HSE predicts that a pair made of a N substitutional on O and a Na substitutional on Mg in magnesia (MgO) (in its lowest form at each charge) (remark: not checked against measurements) has a (0/-1) defect level above the top of the valence band of 1.61 eV, a pressure dependence of the (0/-1) level above E$_V$, d(E$_T$ − E$_V$)/dP of 2 meV/GPa and a linear pressure coefficient of E$_{CBM}$ − ε(0/-1) of 63 meV/GPa.

r2SCAN ΔSCF gives an O atom (neighbours Ga at 1.91 Å (which has 4 O), In at 2.11 Å (5 O), In at 2.26 Å (6 O), In at 2.30 Å (6 O)) in amorphous In-Ga-Zn-O (In:Ga:Zn = 10:1:1) (defect-free, quenched sample 6) (remark: not checked against measurements; a learned potential made the glass) an O 1s core-level shift (CLS) from the mean O binding energy in the pristine film of 0.45 eV.